First-principles data

C2H10N2O6P2Zn2 [P21/c] | r2SCAN+rVV10 | hole mass (at 16° from the normal to the bc plane) 2.8 m_e | hole mass (along b) 5.8 m_e | hole mass (at 16° from c) 6.7 m_e
Cs3ScNp2S6 [C2/m] | r2SCAN+rVV10 | hole mass (along b) 0.96 m_e | hole mass (along a) 0.96 m_e
LaCuF6 [R-3] | r²SCAN | hole mass (in the ab plane) 33 m_e
C11H16N2O5S [P-1] | r2SCAN+rVV10 | hole mass (at 2° from a) 7.2 m_e
BaSrMn2O6 [P63/mmc] | r2SCAN+U | hole mass (in the ab plane) 1.7 m_e | hole mass (along c) 2.8 m_e
LiSbO2 [P21/c] | r2SCAN+rVV10 | hole mass (along b) 2.4 m_e | hole mass (along a) 5.8 m_e | hole mass (along c) 12 m_e
Sr2GeSe3 [C2/c] | r2SCAN+rVV10 | hole mass (at 7° from c) 1.3 m_e | hole mass (along b) 1.6 m_e | hole mass (at 7° from the normal to the bc plane) 2.5 m_e
LiSr2CuAs2 [P-6m2] | r²SCAN | hole mass (in the ab plane) 0.21 m_e | hole mass (along c) 1.3 m_e
Na2LiCuF6 [P21/c] | r²SCAN | hole mass (normal to the ab plane) 6.0 m_e | hole mass (along a) 29 m_e
C2H8CaO6P2 [C2/c] | r2SCAN+rVV10 | hole mass (along c) 2.6 m_e | hole mass (along b) 5.1 m_e
Ba3Co2RuO9 [Cm] | r2SCAN+U | hole mass (at 2° from c) 20 m_e | hole mass (along b) 37 m_e | hole mass (at 2° from the normal to the bc plane) 42 m_e
BaO2 [Cmce] | r²SCAN | hole mass (along c) 5.0 m_e | hole mass (along a) 7.8 m_e | hole mass (along b) 8.1 m_e
(Cl2)(AsF6) [C2/m] | r2SCAN+rVV10 | hole mass (along b) 6.3 m_e | hole mass (at 18° from [10−1]) 12 m_e | hole mass (at 20° from [101]) 29 m_e
K2NiF4-type Ca2GeO4 | r²SCAN | hole mass (in the ab plane) 2.3 m_e | hole mass (along c) 0.80 m_e
C13H9BCl3N [P-1] | r2SCAN+rVV10 | hole mass (at 21° from [11−1]) 12 m_e | hole mass (at 15° from [101]) 22 m_e | hole mass (at 14° from the normal to the bc plane) 23 m_e
Cs3Cd2F7 [I4/mmm] | r²SCAN | hole mass (in the ab plane) 1.5 m_e
Ba5P4 [Pnma] | r2SCAN+rVV10 | hole mass (along c) 0.55 m_e | hole mass (along a) 0.97 m_e | hole mass (along b) 7.0 m_e
Ba2TiTaO6 [Immm] | r2SCAN+U | hole mass (along c) 2.2 m_e | hole mass (along b) 3.9 m_e | hole mass (along a) 5.2 m_e
Ba2CuZnFe2F14 [C2/c] | r2SCAN+U | hole mass (along b) 24 m_e
K3GdSb2O6 [P-3m1] | r²SCAN | hole mass (in the ab plane) 1.0 m_e | hole mass (along c) 1.8 m_e
C10H8AgCuN5O8 [P-1] | r2SCAN+rVV10 | hole mass (along b) 6.9 m_e
Rb5GaBr6 [C2/m] | r2SCAN+rVV10 | hole mass (at 10° from the normal to the ab plane) 4.8 m_e | hole mass (at 10° from a) 6.2 m_e | hole mass (along b) 29 m_e
alpha-ZrF4 | r²SCAN | hole mass (in the ab plane) 3.1 m_e
CsTbCdCl6 [P312] | r2SCAN+rVV10 | hole mass (in the ab plane) 9.8 m_e | hole mass (along c) 14 m_e